DFT results

(benzene)(1,3-cyclohexadiene)ruthenium adsorbed on bare Ru(0001), 0.99 intact molecules per nm² by r2SCAN+rVV10 (remark: partly dissociated, with a bond stretched by over 18%; at best metastable, as a reacted form is lower in r2SCAN+rVV10) -> shortest bond from adsorbed Ru to substrate Ru 2.64 Å, minimum C-Ru distance between adsorbate C and surface Ru 2.15 Å, minimum H-Ru distance between adsorbate H and surface Ru 1.81 Å, largest change in ruthenium-carbon bond length on adsorption 0.948 Å, largest change in carbon-hydrogen bond length on adsorption 0.127 Å, largest adsorption-induced change in C-C bond length 0.078 Å